Computed values

Within ωB97M-V//ωB97X-D3(BJ), the gas-phase dissociative electron attachment e⁻ + GeMe3(SiMe3) → GeMe2(SiMe3)⁻ + CH3 (remark: not checked against measurements) is found to have a thermochemical reaction threshold ΔE(0 K) of 1.91 eV.
CH3CC(ads) → CH2CC(ads) + H(ads) on Al-terminated θ-phase CuAl2(001) was studied in harmonic transition-state theory on RPBE//rev-vdW-DF2 (remark: the surface itself rearranges), where its log10 of the rate constant of the forward reaction in s⁻¹ at 200 °C equals 3.1, its log10 of the rate constant of the forward reaction in s⁻¹ at 300 °C equals 4.9, its log10 of the rate constant of the forward reaction in s⁻¹ at 400 °C equals 6.2 and its log10 of the reverse rate constant in s⁻¹ at 300 °C, per site at unit coverages equals 5.6.